r2SCAN+SOC predicts that C40 tantalum disilicide(0001) (space group P6$_{2}$22, no. 180) (8.8-Å-thick slab) has a DOS near E$_{F}$ (about ±0.2 eV) of 0.683 states/eV per atom. PBEsol predicts that ε-tantalum mononitride(10$\bar{1}$0) (space group P$\bar{6}$2m, no. 189) (16.5-Å-thick slab) has a DOS near E$_{F}$ (about ±0.2 eV) of 0.242 states/eV per atom.